First-principles data

r²SCAN gives Gd2MoO6 in C2/c, monoclinic an elastic constant C11 of 188 GPa, an elastic constant C12 of 68.5 GPa, an elastic constant C13 of 87.2 GPa, an elastic constant C22 of 199 GPa, an elastic constant C23 of 77.5 GPa and an elastic constant C33 of 231 GPa.

Measurements on CoNi3 (Fm-3m) find an ordered moment of 1.9 μB (for Co, neutron diffraction). r²SCAN gives CoNi3 in P4/mmm a cobalt site moment of 1.99 μ_B.

r²SCAN predicts that MgCrSn4 in I4/mcm, tetragonal has a formation energy of 0.04 eV per atom.

r²SCAN predicts that Ba6Ag2S in P21/c, monoclinic has an average Bader charge of Ba of 0.90 e, an average Bader charge of Ag of -1.82 e and an average Bader charge of S of -1.54 e.